Calculated properties

optB88-vdW on rev-vdW-DF2 geometries predicts that an ordered monolayer of the sulfonic acid C18H38O3S (R-SO3H → RSO3* + H*, R = octadecyl, H* on a surface anion) on bare wurtzite ZnO(10-10) (2.39 molecules per nm², 2 per cell) (remark: this kind of calculation missed its lab check; such changes were mostly too negative) has a surface-dipole contribution to the work function change on coating (vacuum-level step, no band bending) of -0.25 eV. PBEsol on r2SCAN geometries predicts that an excess Sn atom in non-crystalline WN (relaxed from the largest voids, mean over sites) (remark: not checked against measurements; a learned potential made the glass; an estimate, as the glass settled further at some sites; the glass settled further at some sites) has an incorporation energy with respect to bulk Sn of 1.73 eV. RPBE predicts that cubic Fe (iron) (Im-3m, no. 229) (in tension along [110], other stresses relaxed) (remark: functionals differ widely for this metal; past the first instability in PBEsol) has a true tensile stress σ at ε = 15% of 20.7 GPa, a true tensile stress σ at ε = 17.5% of 23.3 GPa, a true tensile stress σ at ε = 20% of 25.6 GPa, a true tensile stress σ at ε = 22.5% of 27.4 GPa, a true tensile stress σ at ε = 25% of 28.7 GPa and a true tensile stress σ at ε = 27.5% of 29.7 GPa. r2SCAN+rVV10 gives a short-circuited W(110)/wurtzite Al0.67Sc0.33N(0001)/W(110) capacitor (8 cation planes thick, ordered alloy with zigzag chains of the rarer cation, bcc W strained to fit the film, abrupt single-domain model, with 1/3 N added for each outermost cation at its top interface, polarized away from the top interface, at the interface that the polarization points away from) (remark: not checked against measurements) an interfacial N–W contact density (N in the film, W in the electrode) of 32.6 per nm², a shortest distance from a film nitrogen atom to an electrode tungsten atom of 1.95 Å, an average N–W contact length (N in the film, W in the electrode) of 2.17 Å, an interfacial Al–W contact density (Al in the film, W in the electrode) of 14.5 per nm², a shortest distance from a film aluminum atom to an electrode tungsten atom of 2.69 Å and an average Al–W contact length (Al in the film, W in the electrode) of 3.08 Å.